GaP (F-43m) with Be on 3.12% of the Ga sites (7.7×10²⁰ cm⁻³), periodic array of neutral dopants, at the undoped r2SCAN lattice, no spin-orbit coupling / HSE06 on r²SCAN geometries (remark: this method missed its lab check) / computed ΔEg (undoped host, same hole density, jellium background) 0.001 eV / optical effective mass for the same hole doping modelled by a uniform neutralising background instead of dopants 0.449 m_e / unscreened plasma frequency ħω_p (undoped host, same hole density, compensating jellium) 1.54 eV